{"formula": "NiCo2Ti", "sg": "I-4m2", "xc": "r²SCAN", "remark": "doubtful", "density of states within about 0.2 eV of the Fermi energy [states/eV per atom]": 0.662, "avg. Fermi velocity v_F [10⁵ m/s]": 3.289, "spin polarization near the Fermi level [%]": -48.01, "maximum spin magnetic moment on a single atom [Bohr magnetons]": 1.656}